Computed values

Q: What does harmonic transition-state theory on optB88-vdW//rev-vdW-DF2 give for chain-C6(ad) → CCCCC(ad) + C(ad) on ruthenium (10-15) (chain-C6: a chain of bare carbon atoms) (remark: the same calculation in rev-vdW-DF2 missed its lab check on barriers)?
A: The log10 of the forward rate constant in s⁻¹ (200 °C) is 1.0, the log10 of the forward rate constant in s⁻¹ (300 °C) is 3.1, the log10 of the forward rate constant in s⁻¹ (400 °C) is 4.6 and the log10 of the backward rate constant in s⁻¹ (300 °C, per site at unit coverages) is 2.7.

Task: estimate the harmonic transition-state theory on rev-vdW-DF2 result for the reaction MoO2Cl2* → MoOCl2* + O* on Mo(321) (remark: this method missed its lab check on barriers; it probably has a faster way to split).
Answer: log10 of the forward rate constant in s⁻¹ (200 °C) 10.3, log10 of the forward rate constant in s⁻¹ (300 °C) 10.8, log10 of the forward rate constant in s⁻¹ (400 °C) 11.2, log10 of the backward rate constant in s⁻¹ (300 °C, per site at unit coverages) 7.2 and log10 of the reaction probability per collision from the gas (300 °C) 0.0